We ran MS2 on AuPtCd2Pb2 [F222, #22] (remark: doubtful) and found that its density of electronic states g(E) within roughly 0.2 eV on either side of the Fermi level is 0.492 states/eV per atom. We ran PBE+U on Mn2P3O10 [P21/m] and found that its unit cell dimension a is 4.772 angstrom, its lattice constant b is 8.653 angstrom, its lattice parameter c is 9.124 angstrom and its interaxial angle β in the conventional cell is 100.0 degrees. When W3MoCrN5 [P3m1, #156] (-0.5% axial strain in the [0001] direction) is calculated with GGA-PBEsol, the density of electronic states g(E) within roughly 0.2 eV on either side of the Fermi level is 0.632 states/eV per atom, the spin polarization around the Fermi energy is 15.00 %, the E_strain is 0.544 meV/atom and the stress along the uniaxial loading direction (positive for tension) is -3.201 GPa. We ran GGA-PBEsol on ordered InP0.5As0.5 [R3m, #160] (remark: doubtful: it includes the strain energy of another functional's geometry) and found that its ΔE_f is -0.20 eV/atom.